DFT results

Zn$_{5}$S$_{2}$SeTe$_{2}$ (100) surface (I$\bar{4}$m2), film thickness 4.0 Å | HSE06 | ionization potential: 5.6 eV
CuLa$_{2}$CsSe$_{4}$ (Cmcm), V$_\text{La}^{×}$ defect, supercell size: 32 atoms | r2SCAN | net μ$_{spin}$ per cell: 3 μ_B | largest atomic spin magnetic moment: 0.286 μ_B
AlGaBP$_{3}$ (P3m1) | r2SCAN | cell parameter a: 3.633 angstrom | cell length c: 18.33 angstrom
Ni$_{2}$Co$_{2}$Fe (11$\bar{2}$0) surface (R3m), film thickness 3.7 Å | PBEsol+DMFT | largest screened d-shell local moment in the paramagnetic phase: 2.729 μ_B | maximum instantaneous local moment of a d shell: 2.887 μ_B
Y2RhNiAl (Imm2) | HSE06 | density of states N(E) averaged over approximately E$_{F}$ ± 0.2 eV: 0.581 states/eV per atom
CuAu$_{2}$Sr (10$\bar{1}$0) surface (R$\bar{3}$m), film thickness 7.7 Å | PBEsol | γ$_{surf}$: 1.0 J/m2
Al$_{4}$GaN$_{5}$ (100) surface (I$\bar{4}$), film thickness 10.4 Å | HSEsol | ionization potential: 6.5 eV
Ag$_{2}$MgSiS$_{4}$ (100) surface (I$\bar{4}$2m), film thickness 13.7 Å | HSE06 | calculated lowest direct bandgap: 2.229 eV